First-principles data

According to r²SCAN ΔSCF on r²SCAN+rVV10 geometries, a Br atom (bonded to 2 Ru of the surface; one of 2 alike) of reacted Br2 (split into 2 × Br (on Ru)) on clean RuAl(110) slab (coverage 1.00 × 10¹⁴ cm⁻²) (remark: its lab check passed, but had no case like this; other products may be lower) has a BE(Br 3d5/2) relative to the Fermi edge with single-line experimental calibration of 69.00 eV. According to RPBE ΔSCF on r²SCAN+rVV10 geometries, a Br atom (bonded to Hf) of intact adsorbed HfBr4 on Mo(110) surface with a 1/2 ML (2×1) oxygen overlayer in threefold sites (coverage 0.89 × 10¹⁴ cm⁻²) (remark: its lab check passed, but had no case like this; partly dissociated, with a bond stretched by over 18%) has a BE(Br 3d5/2) relative to the Fermi edge with single-line experimental calibration of 69.09 eV. According to r²SCAN ΔSCF on r²SCAN+rVV10 geometries, a Br atom (no bond to the surface; accepting 3 H bonds from N) of reacted HBr (split into Br (with no bond to the surface) and H (on N)) on a-Si<sub>3</sub>N<sub>4</sub> with 4.3 NH<sub>2</sub> sites and 4.3 NH sites per nm² of surface (coverage 0.86 × 10¹⁴ cm⁻²) (remark: its lab check passed, but had no case like this; one small patch, and a learned potential made the glass; the surface is metastable, as it has a lower form; other products may be lower) has a BE(Br 3d5/2) relative to E<sub>vac</sub> of the surface prior to adsorption (single-line experimental calibration) of 71.33 eV. At the HSE06 ΔSCF on r²SCAN+rVV10 geometries level, a Br atom (bonded to Hf; accepting an H bond from O; one of 4 alike) of intact adsorbed HfBr4 on hydroxylated α-cristobalite SiO<sub>2</sub>(101) (single silanols, 4.9 OH/nm²) (coverage 0.61 × 10¹⁴ cm⁻²) (remark: its lab check passed, but had no case like this) shows a BE(Br 3d5/2) relative to E<sub>vac</sub> of the surface prior to adsorption (single-line experimental calibration) of 74.53 eV. According to RPBE ΔSCF on r²SCAN+rVV10 geometries, a Br atom (bonded to Si and Co of the surface) of adsorbed atomic Br on adsorbate-free (111) surface of CoSi<sub>2</sub> with Si/Co/Si as its top three atomic layers (coverage 0.91 × 10¹⁴ cm⁻²) (remark: its lab check passed, but had no case like this) has a BE(Br 3d5/2) relative to the Fermi edge with single-line experimental calibration of 69.05 eV. At the r²SCAN ΔSCF on r²SCAN+rVV10 geometries level, a Br atom (bonded to Ge of the surface) of reacted HBr (split into Br (on Ge) and H (on Ge)) on clean (100) surface of germanium with p(2×2) ordering of buckled dimers (coverage 0.78 × 10¹⁴ cm⁻²) (remark: its lab check passed, but had no case like this; other products may be lower) shows a BE(Br 3d5/2) relative to E<sub>vac</sub> of the surface prior to adsorption (single-line experimental calibration) of 73.42 eV. According to HSE06 ΔSCF on r²SCAN+rVV10 geometries, a Br atom (in HBr; bonded to H; accepting an H bond from O) of reacted HBr (split into Br (with no bond to the surface) and H (on O)) on Si(100)-(2×1) with every dimer capped by one OH and one H, the OH groups aligned on one side of the row (coverage 0.85 × 10¹⁴ cm⁻²) (remark: its lab check passed, but had no case like this; other products may be lower) has a BE(Br 3d5/2) relative to E<sub>vac</sub> of the surface prior to adsorption (single-line experimental calibration) of 72.77 eV. At the PBEsol ΔSCF on r²SCAN+rVV10 geometries level, a Br atom (bonded to Si; one of 2 alike) of gaseous dibromosilane (SiH2Br2) (free molecule) shows a binding energy E<sub>b</sub> of the bromine 3d5/2 level with respect to the vacuum level on a scale anchored to one measured peak of 76.46 eV and a chemical shift ΔE<sub>b</sub> of the bromine 3d5/2 binding energy relative to bromine bonded to hydrogen in HBr vapour of -0.90 eV.